First-principles data

1. pristine C54-TiSi$_2$(001), reaction C5H13O2Si* + H2O → C5H14O3Si + H* at a full inhibitor layer of trimethoxy(propyl)silane (bound by Si(nPr)(OMe)3 → SiC5H13O2* + CH3O*; 1.3 per nm²), 1.57 nm² supercell: r2SCAN+rVV10 (remark: this method missed its lab check on layers' densities and losses; other bonds change too; the slab has a lower form) reaction energy (from the separated reactants to the adsorbed products) -0.88 eV, reaction energy (from the separated reactants to the separated products) 0.74 eV, desorption energy of the gaseous product 1.62 eV
2. Cu(111) (clean surface), reaction [C4H9S]* + AlHMe2 → Me* + [C4H9S]AlHMe (AlHMe2 = hydridodimethylaluminium) at a full inhibitor layer of butanethiol (bound by BuSH → C4H9S* + ½ H2; 6.1 per nm²), at a gas pressure of 10 Pa, in a 1.48 nm² simulation cell: transition-state theory on r2SCAN+rVV10 (remark: not checked against measurements; from a constrained structure, not a true saddle; the top may be a constrained point on the way into the layer; with estimated vibrations) log10 of the net rate per site in s⁻¹, ignoring competing reactions (150 °C) -17.7, log10 of the net rate per site in s⁻¹, ignoring competing reactions (250 °C) -14.1, log10 of the net rate per site in s⁻¹, ignoring competing reactions (350 °C) -11.6
3. Mo(110) (clean surface), reaction Al(iBu)3 → Al(iBu)2* + iBu* (Al(iBu)3 = triisobutylaluminium) at a full inhibitor layer of (dimethylamino)trimethylsilane (bound by SiMe3(NMe2) → SiC5H14N* + ½ H2; 2.0 per nm²), less one molecule per cell,, 1.54 nm² supercell: r2SCAN+rVV10 (remark: not checked against measurements) transition-state energy (relative to the separated reactants) -2.12 eV, activation barrier (from the adsorbed state) 0.13 eV, shift of the transition-state energy by the inhibitor (inhibited less uninhibited surface, each at its best site) 0.80 eV, reaction energy (from the separated reactants to the adsorbed products) -2.70 eV
4. a-Al$_2$O$_3$ (7.2 OH/nm²) bearing O-Mo(PhEt)(PhEt·H)* formed by O-H* + Mo(PhEt)2 → O-Mo(PhEt)(PhEt·H)*, reaction Mo(PhEt)(PhEt·H)* + H2 → Mo(PhEt·H)(H2)* + PhEt, 2.22 nm² supercell: HSE06-D3(BJ)//r2SCAN+rVV10 (remark: not checked against measurements; one patch of a glass that a learned potential made; the slab has a lower form) reaction energy (from the separated reactants to the separated products) 2.09 eV
5. Ru(0001) with O adatoms occupying 25% of the hcp hollow sites in a (2×2) array, reaction Ru(EtCp)2 → C14H17Ru* + H* (by C-H scission, with the H going to the surface's O; Ru(EtCp)2 = bis(ethylcyclopentadienyl)ruthenium) at a full inhibitor layer of aniline (bound by aniline → C6H6N* + ½ H2; 4.0 per nm²), less one molecule per cell,, 1.76 nm² supercell: r2SCAN+rVV10 (remark: an unconfirmed saddle) Bader charge of the reacting Ru atom at the transition state 0.15 e, Bader charge of the reacting O atom at the transition state -0.96 e, Bader charge of the reacting C atom at the transition state -0.22 e, Bader charge of the reacting H atom at the transition state 0.08 e
6. amorphous SiO$_2$ with 4.1×10¹⁴ OH/cm², reaction O-H* + ZrCp(NMe2)3 → O-Zr(C5H5)(NMe2)2* + HNMe2 (ZrCp(NMe2)3 = (cyclopentadienyl)tris(dimethylamido)zirconium) at a full inhibitor layer of (dimethylamino)trimethylsilane (bound by SiMe3(NMe2) + H* → SiC3H9* + C2H7N; 2.8 per nm²), less one molecule per cell,, 1.45 nm² supercell: r2SCAN+rVV10 (remark: not checked against measurements; one patch of a glass that a learned potential made; the slab has a lower form) reaction energy (from the separated reactants to the adsorbed products) -1.12 eV
7. amorphous HfO$_2$ with 6.7×10¹⁴ OH/cm², reaction O-H* + Y(MeCp)3 → O-Y(MeCp)2* + MeCpH (Y(MeCp)3 = tris(methylcyclopentadienyl)yttrium) at a full inhibitor layer of (dimethylamino)trimethylsilane (bound by SiMe3(NMe2) + H* → SiC3H9* + C2H7N; 2.5 per nm²), less one molecule per cell,, at a gas pressure of 10 Pa, in a 1.19 nm² simulation cell: transition-state theory on HSE06-D3(BJ)//r2SCAN+rVV10 (remark: not checked against measurements; one patch of a glass that a learned potential made; with estimated vibrations) Arrhenius activation energy of the reaction from the adsorbed state (250 °C) 1.23 eV, log10 of the rate constant of the reaction from the adsorbed state in s⁻¹ (250 °C) -1.1, log10 of the reverse rate constant in s⁻¹ (250 °C) 7.0, log10 of the reaction probability per collision (250 °C) -8.4
8. bare W(110), reaction Hf(NEtMe)4 → C12H31HfN4* + H* (by C-H scission; Hf(NEtMe)4 = tetrakis(ethylmethylamido)hafnium) at a full inhibitor layer of butanethiol (bound by BuSH → C4H9S* + ½ H2; 6.1 per nm²), less one molecule per cell,, 1.48 nm² cell: optB88-vdW//r2SCAN+rVV10 (remark: not checked against measurements; a higher saddle may lie on the way; the reference layer relaxed to a lower form) transition-state energy (relative to the separated reactants) 1.56 eV, activation barrier (from the adsorbed state) 2.53 eV, shift of the transition-state energy by the inhibitor (inhibited less uninhibited surface, each at its best site) 4.29 eV
9. hydroxylated wurtzite ZnO(0001), with 5.6 bridging OH per nm², reaction O-H* + Ru(dmbd)(CO)3 → O-Ru(CO)3(dmbd·H)* (Ru(dmbd)(CO)3 = tricarbonyl(2,3-dimethylbutadiene)ruthenium), 1.08 nm² cell: HSE06-D3(BJ)//r2SCAN+rVV10 (remark: r2SCAN+rVV10 missed its lab check on barriers; a lower path may exist; the polar slab has an unscreened field) transition-state energy (relative to the separated reactants) 0.89 eV
10. amorphous MoO$_3$ with 4.1 OH/nm² (model of the native oxide on Mo), reaction Ru(tmm)(CO)3 → Ru(tmm)(CO)2* + CO (Ru(tmm)(CO)3 = tricarbonyl(trimethylenemethane)ruthenium) at a full inhibitor layer of bis(dimethylamino)dimethylsilane (bound by SiMe2(NMe2)2 + H* → SiC4H12N* + C2H7N; 2.0 per nm²), at a gas pressure of 10 Pa, in a 1.46 nm² simulation cell: transition-state theory on HSE06-D3(BJ)//r2SCAN+rVV10 (remark: not checked against measurements; a structure isn't fully relaxed; from a constrained structure, not a true saddle; one patch of a glass that a learned potential made; with estimated vibrations) log10 of the net rate per site in s⁻¹, ignoring competing reactions (150 °C) -19.7, log10 of the net rate per site in s⁻¹, ignoring competing reactions (250 °C) -15.9, log10 of the net rate per site in s⁻¹, ignoring competing reactions (350 °C) -13.3
11. (2×1)-reconstructed Si(100) with each dimer capped by one NH$_2$ and one H (NH$_2$ groups all on the same side of the row), reaction [C4H9S]* + Ru(EtCp)2 → EtCp* + [C4H9S]Ru(EtCp) (Ru(EtCp)2 = bis(ethylcyclopentadienyl)ruthenium) at a full inhibitor layer of butanethiol (bound by BuSH + NH2* → C4H9S* + NH3; 3.4 per nm²), less one molecule per cell,, 1.18 nm² supercell: optB88-vdW//r2SCAN+rVV10 (remark: not checked against measurements) reaction energy (from the separated reactants to the separated products) 2.21 eV
12. Co(0001) (clean surface), reaction Ru(EtCp)(NC4H4) → C11H12NRu* + H* (by C-H scission; Ru(EtCp)(NC4H4) = (ethylcyclopentadienyl)(pyrrolyl)ruthenium), 0.84 nm² supercell: r2SCAN+rVV10 (remark: crowded by its periodic images) zero-point correction to the transition-state energy (relative to the separated reactants) -0.27 eV
13. pristine (100) surface of TiN, reaction Ru(EtCp)2 → C14H17Ru* + H* (by C-H scission, on the surface's metal atoms; Ru(EtCp)2 = bis(ethylcyclopentadienyl)ruthenium) at a full inhibitor layer of (dimethylamino)dimethyl(octyl)silane (bound by SiMe2(nOct)(NMe2) → SiC12H28N* + ½ H2; 1.1 per nm²), at a gas pressure of 10 Pa, in a 1.78 nm² simulation cell: transition-state theory on rev-vdW-DF2//r2SCAN+rVV10 (remark: not checked against measurements; with estimated vibrations) log10 of the reverse rate constant in s⁻¹ (250 °C) 12.1, log10 of the reaction probability per collision (250 °C) -16.7
14. clean (010) surface of orthorhombic NiSi (Pnma, b < a and b < c), reaction Hf(NMe2)4 → C8H23HfN4* + H* (by C-H scission; Hf(NMe2)4 = tetrakis(dimethylamido)hafnium) at a full inhibitor layer of butanethiol (bound by BuSH → C4H9S* + H*; 4.4 per nm²), 1.13 nm² supercell: r2SCAN+rVV10 (remark: not checked against measurements; a product has no bond to the surface, and might desorb; the slab has a lower form) reaction energy (from the separated reactants to the adsorbed products) 0.96 eV
15. Pt(111) (clean surface), H2 adsorbed on a full inhibitor layer of 3-hexyne (bound by hexyne → C6H9* + ½ H2; 3.0 per nm²), 1.67 nm² supercell: transition-state theory on rev-vdW-DF2//r2SCAN+rVV10 (remark: r2SCAN+rVV10 missed its lab check on layers' densities and losses) log10 of the rate constant of molecular desorption in s⁻¹ (150 °C) 12.3, log10 of the rate constant of molecular desorption in s⁻¹ (250 °C) 12.3, log10 of the rate constant of molecular desorption in s⁻¹ (350 °C) 12.3, log10 of the rate constant of molecular desorption in s⁻¹ (450 °C) 12.2
16. pristine (110) surface of NiAl, tetrakis(ethylmethylamido)hafnium adsorbed, 0.92 nm² supercell: r2SCAN+rVV10 (remark: crowded by its periodic images) shortest distance from the molecule's N to the surface's Al 2.02 Å, shortest distance from the molecule's Hf to the surface's Al 3.13 Å, shortest distance from the molecule's Hf to the surface's Ni 3.10 Å, elongation of the molecule's most stretched Hf-N bond on adsorption 12 %, net Bader charge of the adsorbed molecule -0.49 e